| compound | space group | case | theory | result |
|---|---|---|---|---|
| Ni2SbTe | P-6m2 | - | r2SCAN | shear modulus 48 GPa; Young's modulus 126 GPa |
| TaCsS4 | P21 | - | HSE06 | calculated least direct gap 2.22 eV; density 3.55 g/cm³; energy above competing phases 77 meV/atom |
| Al7O2F17 | Cc | - | r2SCAN | shear modulus 71 GPa; Young's modulus 139 GPa |
| Rb2GeF6 | Cc | - | r2SCAN | energy of formation -2.83 eV per atom |
| Si7C | P-43m | (210) surface | r2SCAN | surface energy 1.33 J/m² |
| TaCu2O4 | Cc | - | r2SCAN | volume 12.0 Å³ per atom |
| YPt7Al4 | I4/mmm | substrate: InP(001) | r2SCAN | strain at the best simple match to InP(001) 1.1 %; strain at the best match to InP(001) that keeps its symmetry 1.1 %; strain at the best simple match to InP(001) that keeps its symmetry 1.1 %; smallest cell that fits InP(001) within 2% 17 Å² |
| Hg2Ag2Sr3P4 | P-3m1 | - | r2SCAN+rVV10 | density 6.49 g/cm³; energy above competing phases 42 meV/atom; cohesive energy 3.24 eV/atom; states at Fermi level 0.04 per eV per atom |
| Ir4Mn3Ge | R-3m | - | r2SCAN | net moment 0.00 μB per atom |
| Sn7Cd2 | P-43m | - | r2SCAN+rVV10 | net moment 0.00 μB per atom |
| Sn2Bi2Te5 | P-3m1 | - | r2SCAN with spin-orbit coupling | inversion energy by r2SCAN (negative if inverted) -0.07 eV |
| GaIr2Mn7 | I41/amd | - | r2SCAN | net moment 0.00 μB per atom |
| SnAl2MgO6 | P1 | - | r2SCAN | net moment 0.00 μB per atom |
| MnTiHfC | I4mm | - | r2SCAN | net moment 0.41 μB per atom |
| MgAg2GeS4 | Pmn21 | - | derived from DFT (r2SCAN) | band gap of the r2SCAN run from which G0W0 starts 1.53 eV |
| Au3AlO4 | Cmmm | - | r2SCAN | volume 12.8 Å³ per atom |